First-principles data

* RhH adsorbed on Si-terminated MnP-type RhSi(011) (axes b < a < c): rev-vdW-DF2 shortest Rh-Si distance (adsorbate Rh, surface Si) 2.23 Å, shortest bond from adsorbate Rh to surface Rh 2.69 Å, shortest H-Rh distance (adsorbate H, surface Rh) 1.95 Å, adsorbate Rh–H bond length 1.69 Å